DFT results

C (Fd-3m), in biaxial tension in (111), equal strains in the plane, free along its normal by r²SCAN -> d(C–C) of the most stretched bond at a biaxial strain of 10% 1.679 Å, d(C–C) of the most stretched bond at a biaxial strain of 12% 1.707 Å, d(C–C) of the most stretched bond at a biaxial strain of 14% 1.736 Å, d(C–C) of the most stretched bond at a biaxial strain of 16% 1.764 Å, d(C–C) of the most stretched bond at a biaxial strain of 18% 1.793 Å, d(C–C) of the most stretched bond at a biaxial strain of 20% 1.822 Å